Simulation summary

With DFT (LDA), we obtain for Pb-substituted perovskite BaTiO3 (6 Pb on Ba sites per 8 formula units) (quasi-random site occupation (one cell), zero-stress geometry) (remark: not checked against measurements) an E_form from 0.25 perovskite-type BaTiO3 and 0.75 perovskite-type PbTiO3 of 9.3 meV per formula unit.